Calculated properties

Crystal  Case  Method  Remark  Result
a single W adatom on Ru(0001) under 1.5% of biaxial tension  -  PBEsol  not checked against measurements  hopping diffusion barrier in the easiest direction 0.621 eV
anatase-type TiO2 containing 1 oxygen vacancy and 1 Ti-site Be for every 8 formula units  most stable configuration found, fully relaxed cell  PBEsol  the same calculation in r2SCAN+rVV10 missed its lab check; these methods wrongly put other TiO2 phases below rutile  energy relative to the rutile phase -33.4 meV per formula unit
SiCl3I adsorbed on the Ni/Si termination of NiSi(111)  -  detailed balance with unit sticking on optB88-vdW//rev-vdW-DF2  the same calculation in rev-vdW-DF2 missed its lab check on binding energies  log10 of the desorption rate constant in s⁻¹ (200 °C) 10.2; log10 of the desorption rate constant in s⁻¹ (300 °C) 11.2; log10 of the desorption rate constant in s⁻¹ (400 °C) 11.9
amorphous indium-gallium oxide (1:2 In:Ga)  O atom (bonded to 3 Ga; to 1 In and 2 Ga without the defect; 2.37 Å from the defect) at an O vacancy holding two H (charge 0; as two H on metals; the missing O was bonded to 4 Ga; nearest metals Ga at 1.6 Å, Ga at 2.1 Å, Ga at 2.3 Å, Ga at 2.3 Å and Ga at 3.2 Å)  LAK on r²SCAN geometries  such values missed their lab check; a learned potential made the glass  quadrupole coupling C_Q of ¹⁷O -3.36 MHz
gaseous PMe2(SMe)  -  PBE0-D3(BJ)  -  dipole moment 0.68 D; HOMO energy -6.46 eV; calculated HOMO-LUMO gap 6.23 eV; zero-point energy 301.1 kJ/mol; standard entropy at 298 K 373 J/(mol K); harmonic wavenumber of the strongest infrared band 967 cm-1
gaseous InMe2(NiPr2)⁻  doublet, anion of: (diisopropylamido)dimethylindium  ωB97X-D3(BJ)  -  Hirshfeld charge on the In atom 0.17 e; Hirshfeld charge on each methyl ligand -0.34 e; Hirshfeld charge on the diisopropylamido ligand -0.49 e; Hirshfeld spin population on the In atom 0.68; Hirshfeld spin population on each methyl ligand 0.1; Hirshfeld spin population on the diisopropylamido ligand 0.13
reaction Mo(N(CH3)2)4* → Mo(CH3NCH2)(N(CH3)2)3* + H* on Mo(110) precovered with 4.6 NH per nm²  1.75 nm² of surface per periodic cell  harmonic transition-state theory on r²SCAN+rVV10//rev-vdW-DF2  the same calculation in rev-vdW-DF2 missed its lab check on clean surfaces' barriers; may be too fast, as any rise to the separated fragments isn't counted  log10 of the forward rate constant in s⁻¹ (200 °C) 9.5; log10 of the forward rate constant in s⁻¹ (300 °C) 10.1; log10 of the forward rate constant in s⁻¹ (400 °C) 10.6; log10 of the reaction probability per collision from the gas (300 °C, if the layer doesn't block it) 0.0
gas-phase reaction e + Nb(O)H → NbH + O⁺ + 2e  -  ωB97M-V//ωB97X-D3(BJ)  not checked against measurements  thermochemical threshold energy at 0 K 21.28 eV
Si-rich a-SiN:H with 13 at.% H (Si52N56H16 model)  reaction Si-Si + HF → Si-F + H-Si of one molecule with one Si-Si bond, one typical scissile bond of 2.41 Å, first coordination shell of the attacked Si: 1 H, 2 N, 1 Si, of the leaving Si: 3 N, 1 Si at 107°, 110° and 111° from the bond  r²SCAN+rVV10  not checked against measurements; the glass is a bond-switching model  energy of the molecule beside the bond before it reacts (relative to the free gas and the empty glass) -0.10 eV
La,F-codoped monoclinic HfO2 (P21/c) with La on 3.12% of cation sites and F on 1.56% of anion sites  fully relaxed, single Hf31LaO63F SQS  r²SCAN+rVV10  not checked against measurements  energy relative to the polar Pca21 phase -35.6 meV per formula unit
one Zn atom on defect-free freestanding single-layer 1H-WSe2  at the energy maximum along the penetration reaction coordinate  r²SCAN+rVV10  -  deformation energy of the sheet 6.42 eV
B4 ZnO with 6.25 uncompensated O vacancies per 100 O sites  stress: 0, cell: Zn48O45, polarization switching: homogeneous, path: via layered hexagonal  LDA  not checked against measurements  switching barrier 139.2 meV per formula unit; energy of the reversed state relative to the start, with the dopants left in place 0.0 meV per formula unit; spontaneous polarization (half the charge switched along c) 89.8 μC/cm²